DFT results

[PBEsol] Cu self-diffusion along the coincidence interface of Cu(111) with N-terminated TiN(111), matched at 4:3 surface cells, rotated by 30°, TiN strained by -2.4% and -2.4% (remark: the same calculation in r2SCAN missed its lab check; an idealized interface; may depend on the cell's width): Em(Cu_i) along [-101], self-interstitial = 0.51 eV, Em(Cu_i) along [1-21], self-interstitial = 0.51 eV